DFT results

Q: What does PBE+MBD-FI give for Ta2O3BrCl3 (space group Cm) (scheme: MBD-FI, parts: layers)?
A: The V_atom (PBE+MBD-FI) is 23.53 Å3/atom and the exfoliation energy per unit area at the PBE+MBD-FI level is 7.9 meV Å⁻².